GaCrF6 (R-3)
functional: DFT (PBE)
E_form: -2.6 eV/atom

half-Heusler AuMgSn
functional: DFT (r2SCAN)
E_form: -0.5 eV/atom

PtAl3 (Pm-3n)
functional: DFT (PBE)
E_form: -0.5 eV/atom

LiCa2AlGe2 (P3m1)
functional: DFT (r2SCAN)
E_form: -0.5 eV/atom

Co₄Fe₂SiTi (R3̄m, No. 166)
functional: DFT (r2SCAN)
E_form: -0.4 eV/atom

LiUSb2 (P4/nmm)
functional: r2SCAN+rVV10
E_form: -0.6 eV/atom

Co₂F₉K₃ (P3̄m1, No. 164)
functional: DFT (r2SCAN)
E_form: -2.6 eV/atom

MnAlGe (I4/mmm)
functional: DFT (r2SCAN)
E_form: -0.1 eV/atom

LiOsWO6 (P-421m)
functional: r2SCAN+U
E_form: -1.9 eV/atom

MnO₆Te₂ (P2₁/c, No. 14)
functional: DFT (PBE)
E_form: -1.2 eV/atom

MnNi2P2 (Fmmm)
functional: r2SCAN+rVV10
E_form: -0.5 eV/atom

NaIrSe2 (P-3m1)
functional: r2SCAN+rVV10
E_form: -0.7 eV/atom

WF₃ (tungsten trifluoride) (P6₃/mcm, No. 193)
functional: r2SCAN+rVV10
E_form: -2.0 eV/atom

FePO4 (Cmcm)
functional: r2SCAN+U+rVV10
E_form: -2.2 eV/atom
observed: FePO4 (heterosite, Pnma): formation enthalpy = -299.6 kcal/mol

Cu3Au-type MnPd₃
functional: DFT (r2SCAN)
E_form: -0.4 eV/atom

Mn₃ReTi₂ (P6₃/mmc, No. 194)
functional: DFT (r2SCAN)
E_form: -0.2 eV/atom

FeGaO₄Rb₂ (Pc, No. 7)
functional: r2SCAN+U
E_form: -1.9 eV/atom

Na₂MnO₄ (sodium manganate) (Fd3̄m, No. 227)
functional: r2SCAN+U
E_form: -1.6 eV/atom
observed: Na2MnO4 (phase not stated): formation enthalpy = -1146 kJ/mol

CsMnCl₃ (cesium manganese chloride) (R3̄m, No. 166)
functional: r2SCAN+rVV10
E_form: -2.0 eV/atom
observed: formation enthalpy = -228.8 kcal/mol, or -1.984 eV/atom (CsMnCl3-I, rhombohedral, 298 K, solution calorimetry)

Rb2Fe3Te4 (P2)
functional: r2SCAN+rVV10
E_form: -0.5 eV/atom

KPS₃ (Immm, No. 71)
functional: DFT (r2SCAN)
E_form: -0.8 eV/atom

Te₃Ti₂ (P3̄m1, No. 164)
functional: r2SCAN+rVV10
E_form: -0.7 eV/atom

CrF₆LiNa₂ (P2₁/c, No. 14)
functional: r2SCAN+U
E_form: -3.1 eV/atom

W3Mn3B4 (Amm2)
functional: DFT (r2SCAN)
E_form: -0.4 eV/atom

Mn₂MoO₆Ti (R3, No. 146)
functional: r2SCAN+U
E_form: -2.4 eV/atom

LiO₆RuU (P3̄1c, No. 163)
functional: r2SCAN+U
E_form: -2.2 eV/atom

CoO₄Te (I4₁md, No. 109)
functional: r2SCAN+U+rVV10
E_form: -1.2 eV/atom

SrMn3O6 (C2)
functional: DFT (r2SCAN)
E_form: -2.3 eV/atom

GdKSe₂ (R3̄m, No. 166)
functional: DFT (r2SCAN)
E_form: -2.0 eV/atom

Ta2WOs3Si3 (Ima2)
functional: DFT (PBE)
E_form: -0.4 eV/atom

AsCsFeSb (I4/mmm, No. 139)
functional: r2SCAN+rVV10
E_form: -0.3 eV/atom

Mo₂NNdSi (Cmcm, No. 63)
functional: DFT (PBE)
E_form: -0.7 eV/atom